With HSE06-D3(BJ)//r2SCAN+rVV10, we obtain for the etch step (*NH)SiF(CH3)2 + H2O(g) → *NH2 + SiF(CH3)2(OH)(g) (H2O breaking the last Si-N back bond) on α-cristobalite SiO2 cut along the (101) plane and hydroxylated to 4.9 Q³ Si–OH groups per nm² (supercell cross-section 1.63 nm²) (remark: not checked against measurements) a reactant adsorption energy (negative if bound) of -0.53 eV, a ΔE (separated reactants → separated products) of 0.03 eV, an energy of the adsorbed products relative to the separated reactants of -0.63 eV and an E_des of the gaseous product of 0.66 eV.